{"formula": "perovskite BaTiO3 with 1 In for Ti and 1 interstitial H in 8 formula units", "case": "lowest arrangement found, stress-free, space group P1", "xc": "r2SCAN+rVV10", "remark": "not checked against measurements", "normalized projection of the VBM onto O atoms": 0.99, "Ti weight at the conduction band minimum (CBM)": 0.90, "O weight at the conduction band minimum (CBM)": 0.09}
{"formula": "a (111) superlattice of perovskite BaTiO3 and BaZrO3", "case": "1 and 1 cation planes in turn, stress-free, space group Fm-3m", "xc": "r2SCAN+rVV10", "remark": "not checked against measurements", "normalized projection of the VBM onto O atoms": 0.99, "Ti weight at the conduction band minimum (CBM)": 0.72, "Zr weight at the conduction band minimum (CBM)": 0.22}
{"formula": "perovskite (SrZrO3)_8 containing 6 substitutional Sn at Zr positions", "case": "one special quasirandom structure, stress-free, space group P21/m", "xc": "r2SCAN+rVV10", "remark": "not checked against measurements", "normalized projection of the VBM onto O atoms": 0.95, "O weight at the conduction band minimum (CBM)": 0.46, "Sn weight at the conduction band minimum (CBM)": 0.43, "Zr weight at the conduction band minimum (CBM)": 0.06, "Sr weight at the conduction band minimum (CBM)": 0.05}